With r2SCAN+rVV10, we obtain for the (100) face of Se3Si2TeY6 [C2/m, monoclinic] (Y termination above TeSe) a work function Φ of 2.75 eV.

With r2SCAN, we obtain for the (010) face of AsS5Sc7 [Cmcm, orthorhombic] (2 Sc termination above 2 S) a work function Φ of 3.83 eV.

With r2SCAN, we obtain for the (110) face of Cr3Ir [Pm-3n, cubic] (Cr termination above Cr and Ir) a work function Φ of 4.09 eV.

Calculations on the (010) face of Sc3Se4 [Cmmm, orthorhombic] (a half-occupied layer of ScSe2 termination above Sc2Se2) with r2SCAN yield a work function Φ of 4.19 eV.

With r2SCAN, we obtain for the (0001) surface of Hf5CN4 [R-3m] (ending in half a plane of Hf over N, Hf, N and Hf) a work function Φ of 4.23 eV.

With r2SCAN, we obtain for the (100) face of Ca2FeGe4Ni3 [P-4m2, tetragonal] (CaNi2Ge2 termination above CaFeNiGe2) a work function Φ of 3.92 eV.

With r2SCAN, we obtain for the (10-11) face of AlB2 [P6/mmm, hexagonal] (B termination above Al) a work function Φ of 4.37 eV.

Calculations on the (100) face of Nb2Si [Pnma, orthorhombic] (Nb termination above 2 Si) with r2SCAN yield a work function Φ of 3.56 eV.

Calculations on the (100) face of Al7Fe2LaMg [Pbam, orthorhombic] (Al termination above Mg) with r2SCAN yield a work function Φ of 3.60 eV.

With r2SCAN, we obtain for the (211) face of A15 AuTa3 [Pm-3n, cubic] (Ta termination above TaAu) a work function Φ of 4.13 eV.

With r2SCAN, we obtain for the (100) face of NbPV [Pnma, orthorhombic] (P termination above V) a work function Φ of 4.60 eV.

Calculations on the (0001) surface of beta-Nb2C [P-31m] (ending in half a plane of C over 3 Nb) with r2SCAN yield a work function Φ of 4.74 eV.

Calculations on the (001) face of GeRhTa [Pnma, orthorhombic] (Rh termination above Ge) with r2SCAN yield a work function Φ of 4.43 eV.

With r2SCAN, we obtain for the (100) face of A15 SnZr3 [Pm-3n, cubic] (Zr2Sn termination above Zr) a work function Φ of 3.69 eV.

Calculations on the (20-1) face of S3Ti8 [C2/m, monoclinic] (S termination above Ti (out of TiS) and S) with r2SCAN yield a work function Φ of 3.81 eV.

Calculations on the (100) surface of AgCr2S4 [Fd-3m] (ending in half a plane of Ag over 2 S) with r2SCAN yield a work function Φ of 5.61 eV.